First-principles data

HSE06 gives a vanadium-on-B substitution in c-boron nitride (charge -1, spin 3/2, about C3v symmetry, nucleus: V with 4 N at 1.85 to 1.86 Å, part of the defect and with the most spin) (remark: transition-metal guests' couplings missed their lab check; the orbital term is left out, and may be large) a b(⁵¹V) (A∥ = a + 2b) of 19.4 MHz.